When the reaction Si3H8(g) → Si2H5* + SiH3* (dissociative adsorption; the two halves go to facing atoms of two dimer rows) at whichever two nearby dimer atoms give the lowest path (bare Si and bare Si) on 2×1 reconstruction of the clean Si(001) surface (2.36 nm² simulation cell) is calculated with r2SCAN+rVV10 (remark: its electronic state is in doubt), the ΔZPE‡ (transition state minus adsorbed state) is -0.02 eV and the ΔE_ZPE of the TS with respect to the separated reactants is -0.02 eV. We ran rev-vdW-DF2 on W(110) with adsorbed WBr4 (remark: some starts fell apart, so it may be short-lived) and found that its shortest adsorbate-surface W-W bond length is 2.52 angstrom, its nearest-neighbour Br_ads–W_surf distance is 2.71 angstrom and its max. W-Br bond length (adsorbate) is 2.75 angstrom. When the splitting of a free SnF(NH2) molecule into neutral Sn(NH2) and F fragments is calculated with PBE0-D3(BJ)//ωB97X-D3(BJ) (remark: not checked against measurements), the bond dissociation energy D_0 is 5.10 eV. When a Ga atom (neighbours O at 1.82, 1.87 and 1.89 Å; nearest metal Ga at 2.97 Å; 1.66 Å from the defect) with the most spin in its sphere at an O vacancy (charge +1; the missing O was bonded to 3 Ga and 1 Zn; nearest metals Ga at 1.7 Å, Ga at 2.0 Å, Ga at 2.4 Å, Zn at 2.6 Å and Ga at 3.6 Å) in amorphous indium gallium zinc oxide with an atomic ratio of In:Ga:Zn = 1:4:1 is calculated with r²SCAN (remark: not checked against measurements; a learned potential made the glass; this method's Ga and In couplings were 30 to 70% too small in two measured radicals; the isotropic part lacks core polarization; this form is never the stable one in HSE06), the isotropic hyperfine coupling a_iso of gallium-69 is 1771 MHz, the smallest-magnitude principal value of the ⁶⁹Ga hyperfine tensor is 1702 MHz, the gallium-69 principal hyperfine parameter A of intermediate magnitude is 1708 MHz and the gallium-69 principal hyperfine parameter A of largest magnitude is 1903 MHz. When an isolated pair of neutral Zr and Pd atoms (lowest electronic state found, head-on collision, by centre-of-mass energy) is calculated with scalar-relativistic r2SCAN (remark: not checked against measurements), the internuclear separation at closest approach for E = 1000 eV is 0.680 angstrom and the internuclear separation at closest approach for E = 3000 eV is 0.481 angstrom. We ran ωB97M-V/SMD//B3LYP-D4 with no outer waters on aqueous [ZrF4(H2O)4] (dodecahedral, singlet) and found that its IAO charge on Zr is 1.85 e, its average IAO charge per F ligand is -0.61 e, its mean IAO charge of the aqua ligands is 0.15 e and its IAO partial charge of the most positively charged hydrogen atom is 0.429 e. When the reaction H2* + O* → OH* + H* on Mo(110) precovered with 10.7 O per nm² (periodic surface cell of 1.12 square nanometres) is calculated with harmonic transition-state theory on rev-vdW-DF2 (remark: this method missed its lab check on clean surfaces' barriers; the layer has a lower arrangement that the search missed; the layer rearranges into a higher form than its reference, and a lower one may exist), the log10 of the forward rate coefficient in s⁻¹ per surface site at 200 °C, for unit coverages of the reactants is -1.3, the log10 of the forward rate coefficient in s⁻¹ per surface site at 300 °C, for unit coverages of the reactants is 1.2 and the log10 of the forward rate coefficient in s⁻¹ per surface site at 400 °C, for unit coverages of the reactants is 2.9. When an H atom (of a hydroxyl; nearest O at 0.987 and 1.90 Å; its O has Zn at 2.05 Å (which has 4 O), Zn at 2.05 Å (4 O), Zn at 2.15 Å (4 O)) at interstitial H (charge +1; as a hydroxyl; nearest metals Zn at 2.5 Å, Zn at 2.5 Å, Zn at 2.6 Å, Zn at 2.7 Å and Ga at 3.2 Å) in amorphous indium gallium zinc oxide with an atomic ratio of In:Ga:Zn = 1:1:4 is calculated with HSE06 on r2SCAN geometries (remark: such values missed their lab check, which had only other elements; a learned potential made the glass), the C_Q (e²qQ/h) of ²H is 0.233 MHz and the quadrupole asymmetry parameter η is 0.02. We ran LDA on TiO2 in the rutile structure with Al on 2 of the Ti sites and 1 O site left vacant in 16 formula units (most stable configuration found, (110)-oriented film at 50% of the strain needed to lattice-match IrO2, Cm symmetry, axes of the ideal rutile cell (a ≤ b)) (remark: not checked against measurements; the rutile cell can't hold a distortion that may lower it; for one orientation of the dopants; the cell is polar, so this may be a frozen ferroelectric's response; undoped rutile TiO2 comes out much too soft; includes local shifts around the defects) and found that its ionic polarization calculated from formal charges is 16.4 μC/cm2. We ran PBEsol (partly with r2SCAN force constants) + T-matrix and Boltzmann transport on interstitial oxygen in wurtzite AlN in P63mc (charge state -2, free-carrier scattering neglected, directionally averaged) (remark: the same calculation in r2SCAN missed its lab check on dopants that give free carriers; the defect's scattering is probably a little low) and found that its lattice thermal conductivity (LTC) with 1 × 10^17 defects/cm^3 at T = 300 K is 311 W m-1 K-1, its phononic thermal conductivity at 300 K with 1 × 10¹⁸ defects per cubic centimeter is 298 W m-1 K-1, its phononic thermal conductivity at 300 K with 1 × 10¹⁹ defects per cubic centimetre is 230 W m-1 K-1, its phonon thermal conductivity at 300 K and a defect density of 1 × 10²⁰ cm⁻³ is 101 W m-1 K-1 and its phonon thermal conductivity at 300 K and a defect density of 1 × 10²¹ cm⁻³ is 28.9 W m-1 K-1. When Se solute occupying a host-atom site in the Σ5 (310)/[001] symmetric tilt GB of fcc Cu (uniaxial tensile strain along the GB normal at 0 K with fixed transverse dimensions, one selenium atom per 0.20 nm² of GB, bicrystal of 40 sites, 3.6 Å wide at its narrowest, 12 Å between GBs) is calculated with PBEsol (remark: not checked against measurements), the relative change in theoretical tensile strength from the clean GB is -29.1 %. We ran B2GP-PLYP-D3(BJ)//ωB97X-D3(BJ) on the gas-phase dissociation GaH3(OMe2) → GaH2(OMe2) + H (remark: not checked against measurements) and found that its bond dissociation energy D_0 is 3.46 eV. When substitutional N on the O site in amorphous In-Ga-O (In:Ga = 1:5) (on a threefold-coordinated O site with Ga neighbors at 1.85, 1.90 and 1.91 Å in the pristine host) is calculated with DD-PBE0 (remark: a learned potential made the glass; not checked against measurements, and a related check on crystals missed; one site in one model), the E_CBM - E(−/+) is 2.15 eV and the E(−/+) - E_VBM is 2.31 eV. When iron in place of indium plus added hydrogen close to where amorphous Al2O3 meets the (001) surface of bixbyite-phase In2O3 (at a depth of 3.7 Å from interface 1 in bixbyite In2O3) is calculated with r²SCAN (remark: one site in one model; this method missed its lab check), the equilibrium O-H bond length, charge state +1 is 0.984 angstrom, the harmonic O-H stretching-mode wavenumber (q = +1) is 3347 cm⁻¹, the anharmonic O-H stretch wavenumber, charge state +1 is 3067 cm⁻¹, the harmonic ν̃(O–D) for defect charge +1 is 2436 cm⁻¹ and the anharmonic O-D stretch wavenumber at charge state +1 is 2289 cm⁻¹. When Be/Ge co-substituted wurtzite GaN with cation-site fractions of 8.33% Be and 8.33% Ge (zero stress, one Ga40Be4Ge4N48 special quasirandom structure (SQS), single-domain) is calculated with r²SCAN (remark: not checked against measurements), the piezoelectric coefficient e33 is 0.60 C m⁻², the piezoelectric coefficient e31 is -0.37 C m⁻², the piezoelectric coefficient e15 is -0.23 C m⁻² and the effective piezoelectric stress coefficient e31,f of a clamped film is -0.51 C m⁻². When one Ru atom on free-standing monolayer h-BN with a single B vacancy (at the transition state for passing through) is calculated with r2SCAN+rVV10, the distance from the sheet's mid-plane is 0.05 angstrom, the QTAIM charge of Ru is 1.00 e, the Hirshfeld magnetic moment of Ru is 0.78 μ_B, the N↑ − N↓ is 1 μ_B, the nearest-neighbor Ru–N distance is 1.82 angstrom and the E_def of the sheet is 0.88 eV. When an O atom (of a hydroxyl; neighbours Ga at 1.91 Å (which has 3 O), In at 2.31 Å (6 O), In at 2.44 Å (5 O); H at 1.016 Å; 1.02 Å from the defect) at interstitial H (charge -1; as a hydroxyl; nearest metals Ga at 2.3 Å, Ga at 2.6 Å, In at 2.9 Å, Ga at 2.9 Å and Zn at 3.0 Å) in amorphous InGaZnO4 (cooled at 270 K/ps) is calculated with LAK ΔSCF on r2SCAN geometries (remark: a learned potential made the glass; metals trap two of the electrons, and in HSE06 such forms are almost never as stable as charge +1; includes a lasting rearrangement of the glass; without the cell's charged background, about 0.2 eV higher per unit of positive charge), the O 1s XPS binding energy shift vs. the mean over O atoms in the defect-free film is 1.12 eV. We ran PBE0-D3(BJ) on r2SCAN+rVV10 geometries on the reaction Si-N + HBr → Si-Br + H-N of one molecule with one Si-N bond in hydrogenated amorphous silicon carbonitride (a-SiCN:H, 39 at.% H, Si36N22C28H54 cell) (for one typical Si–N bond of length 1.77 Å, Si bound to 1 N and 3 C, departing N bound to 3 Si, Si–N–Si angles of 113° and 119° to this bond) (remark: not checked against measurements; the glass is a bond-switching model; the molecule is no longer intact at the start) and found that its relative energy ΔE of the reactant complex (free gas + empty glass = 0) is -0.60 eV. When the initial uptake of bis(tert-butylimido)bis(dimethylamido)molybdenum after the inhibitor butylphosphonic acid (100 Pa; a layer with a one-molecule gap in each cell wherever it stays) on bare TiN(100) vs. a-SiO2, σ(OH) = 4.1 nm⁻² (precursor pressure of 10 Pa) is calculated with transition-state theory on rev-vdW-DF2//r2SCAN+rVV10 (no better than guessing on published processes) (remark: this method missed its lab check on sticking probabilities; first steps on ideal surfaces, not a film's selectivity; one patch of a glass that a learned potential made; the slab has a lower form; this approach missed its lab check on selectivity; uptake on SiO2 is rough; uptake on TiN(100) may be too low), the decades of uptake selectivity, TiN(100) over SiO2, at 150 °C is -54.0, the decades of uptake selectivity, TiN(100) over SiO2, at 250 °C is -43.6 and the decades of uptake selectivity, TiN(100) over SiO2, at 350 °C is -36.4. When an O atom (neighbours Zn at 2.01 Å (which has 5 O), In at 2.17 Å (5 O), In at 2.23 Å (6 O), In at 2.31 Å (6 O); 3.99 Å from the defect) at interstitial H (charge -1; as H on metal; nearest metals In at 2.0 Å, In at 2.0 Å, In at 2.7 Å, In at 3.1 Å and In at 3.2 Å) in amorphous indium-zinc oxide (5:1 In:Zn) is calculated with LAK on r2SCAN geometries (remark: such values missed their lab check; a learned potential made the glass; usually not the lowest form at this charge; includes a lasting rearrangement of the glass), the oxygen-17 quadrupolar coupling C_Q is -2.45 MHz and the quadrupole asymmetry parameter η is 0.69. We ran rev-vdW-DF2 on Ge in place of one Ni atom 5.2 Å below the ferromagnetic Ni(100) surface and found that its Δz of Ge from the topmost clean-surface atoms (positive outward) is -5.18 angstrom, its off-centre displacement of the germanium atom is 0.02 angstrom, its closest germanium–nickel contact distance is 2.48 angstrom, its Bader net atomic charge Q(Ge) is 0.26 e, its change in the slab's magnetic moment is -2.5 μB and its largest host-lattice atomic displacement u_max is 0.04 angstrom. When gaseous IrF5⁻ (doublet, anion of: iridium pentafluoride) is calculated with ωB97X-D3(BJ), the shortest center-to-ligand Ir-F distance is 1.893 angstrom, the maximum centre-to-ligand Ir–F distance is 1.916 angstrom, the smallest angle between two Ir–F bonds at the same Ir atom is 90 deg and the maximum F-Ir-F angle is 175 deg. When a surface Ru atom (bonded to 9 Ru, and to 2 C of the adsorbate; 1.1 Å below the adsorbate-free surface's top heavy atom) beside intact adsorbed thiophene on O(2×2)/Ru(0001) surface with hcp-site O at 1/4 ML coverage (coverage 0.99 × 10¹⁴ cm⁻²) is calculated with r2SCAN ΔSCF on r2SCAN+rVV10 geometries (remark: its lab check passed, but had no case like this; partly dissociated, with a bond stretched by over 18%; a bond of the surface opens), the Ru 3d5/2 core-level binding energy relative to EF (calibrated against one experimental peak) is 279.89 eV, the Ru 3d5/2 BE shift from the substrate signal is -0.11 eV, the Ru 3d5/2 CLS in the initial-state approximation, relative to the substrate peak is -0.15 eV and the final-state relaxation term in BE(Ru 3d5/2) − BE(substrate Ru 3d5/2) is 0.04 eV. When ZrNi2Al5 in I4/mmm (single-crystalline, specularity parameter p = 0, average over crystal orientations) is calculated with RPBE + a Boltzmann size-effect model (remark: not checked against measurements; its bulk resistivity comes from a calculation that missed its lab check), the electrical resistivity at T = 295 K for a square cross-section interconnect line with 5 nm width is 63.1 μΩ cm, the electrical resistivity at T = 295 K for a square cross-section interconnect line with 10 nm width is 40.4 μΩ cm, the electrical resistivity at T = 295 K for a square cross-section interconnect line with 20 nm width is 28.8 μΩ cm and the electrical resistivity at T = 295 K for a square cross-section interconnect line with 50 nm width is 22.0 μΩ cm.